crystal, space group, case, method, remark, result
Al8AgNi6Pt, Cmmm, "neutral Ni vacancy (site 3 of 3), 32-atom cell", r²SCAN, -, density of states within about 0.4 eV of the Fermi level 0.360 states/eV per atom
In7P2As2Sb3, R3m, -, PET-OMAD-S (machine-learned potential), -, bulk modulus 48 GPa
Ba2TiO4, P21/c, "In substituting for Ti, 1 in 4", HSE, -, computed widest gap near the Fermi level 2.635 eV; computed gap between filled and empty levels 2.281 eV; net spin moment of the cell 1 μB; largest spin moment on one atom 0.553 μB
Ni2CuAl5, R3m, "(11-20) surface, 5.6 Å film", GGA-PBEsol, doubtful, density of states within about 0.2 eV of the Fermi level 0.522 states/eV per atom
WMgCa2N4, Pmn21, -, PET-MAD-S 1.6 (machine-learned potential), -, energy of formation -1.20 eV/atom
TiZrN, C2/m, "(0 1 0) slab, 6.3 Å film", HSE, -, density of states within about 0.2 eV of the Fermi level 0.588 states/eV per atom
HfSn3S2Se6, Pm, "I substituting for S (next to 1 Hf and 2 Sn), 1 in 4", HSE06+D3(BJ), doubtful: it includes the strain energy of another functional's geometry, substitution energy -0.02 eV
CoMo5Ta6, Immm, -, MACE-MPA-0 (machine-learned potential), -, lowest optical phonon at the zone centre (negative if imaginary) 101.5 cm⁻¹
BaSi4O9, P-6c2, -, TASK, -, onset of strong absorption (10 per μm) 9.424 eV; reflectance at 589 nm 4.837 %; refractive index at 589 nm 1.564; extinction coefficient at 589 nm 0.000; refractive index at 193 nm 1.667; extinction coefficient at 193 nm 0.000
CuMgAs, P3m1, -, PET-OMat-S (machine-learned potential), -, shear modulus (Hill average) 19.69 GPa; Young's modulus (Hill average) 52.89 GPa; elastic constant C11 128.3 GPa; elastic constant C12 59.66 GPa; elastic constant C13 21.78 GPa; elastic constant C33 75.02 GPa
RhMo3, Pm-3n, -, MS-PBEl, -, density of states within about 0.4 eV of the Fermi level 1.149 states/eV per atom
AlMn3Cr2, P4/mmm, -, MACE-MPA-0 (machine-learned potential), -, volume 11.8 Å³/atom
Sn4InCu3Sr2, P-4m2, "Zn-for-Cu substitution (5-fold site), 1 in 12", r²SCAN, -, lattice constant a 4.516 Å; lattice constant c 11.61 Å; mean distance from the doped site to its 5 nearest neighbours 2.768 Å; change in volume per atom 0.540 %
AuIr2Sc4, R-3m, "Nb-for-Sc substitution (11-fold site), 1 in 16", r²SCAN, -, lattice constant a 4.589 Å; lattice constant c 22.11 Å; mean distance from the doped site to its 11 nearest neighbours 2.974 Å; change in volume per atom -0.174 %
AlInBP3, Imm2, "(0 1 0) slab, 9.2 Å film", TASK, doubtful: the gap is so narrow that the bands may be crossed or inverted, computed smallest direct gap 0.869 eV
MgCd3Sn2O6, Pm, "neutral Sn vacancy (site 1 of 2), 24-atom cell, from the pure elements", rVV10, doubtful: it relaxed to a cell whose proportions differ from the given one's by over 8%, defect formation energy 3.29 eV